Crystal; Functional; Remark; Standard reduction potential vs SHE [V]
aqueous [WOF3(H2O)2]/[WF3(OH)(H2O)2] couple, [WOF3(H2O)2] + H⁺ + e⁻ ⇌ [WF3(OH)(H2O)2]; PBE0-D3(BJ)/SMD//B3LYP-D4 with no outer waters; "the same calculation in ωB97M-V/SMD missed its lab check; the method's mean absolute error on like measurements is 0.38 V"; -0.81